{"formula": "amorphous oxide of Ga and Zn in the atomic ratio 5:1", "case": "O atom (bonded to 2 Ga and 1 Zn at 1.84 to 2.03 Å) (the lower in coupling of 2 such), undefected host, quenched structure no. 2", "xc": "HSE06 on r2SCAN geometries", "remark": "such values missed their lab check; a learned potential made the glass; the sign means little, as η is near 1", "¹⁷O QCC (C_Q) [MHz]": -5.43}
{"formula": "the 180° domain wall on (11-20) in wurtzite ZnS", "case": "the armchair inversion boundary, at +4% biaxial strain across the polar axis", "xc": "r2SCAN meta-GGA", "remark": "not checked against measurements", "domain wall formation energy (DWE) [mJ/m²]": 126.1, "ΔE‡ for a one-step displacement of the whole domain wall, per wall area [mJ/m²]": 106.2, "change in polarization across the domain wall [μC/cm²]": 116.1}
{"formula": "reaction TiCp(NH)* → Ti(Cp)* + NH* on N/Ti-terminated TiN(100)", "xc": "rev-vdW-DF2", "remark": "this method missed its lab check; the saddle has no imaginary mode on a rigid slab", "activation energy from the adsorbed reactant [eV]": 2.50}
{"formula": "Si(111), with one H on each top Si atom", "case": "ordered monolayer of the alkene C10H20 (Si-H* + R-CH=CH2 → Si-CH2CH2R*, R = octyl), 5.21 molecules per nm², 2 per cell", "xc": "BEEF-vdW on rev-vdW-DF2 geometries", "remark": "this kind of calculation missed its lab check; such changes were mostly too negative", "ΔΦ (vacuum level shift, no band bending) [eV]": -0.88}